DFT results

We ran DFT-PBEsol on a 2D sheet of MoS4W (+1.5% biaxial strain in its plane) and found that its mean distance to the nearest neighbour is 2.403 Å, its height between the outermost atoms is 3.094 Å, its shortest distance from S to its first shell of neighbours is 2.400 Å and its longest distance from S to its first shell of neighbours is 2.410 Å.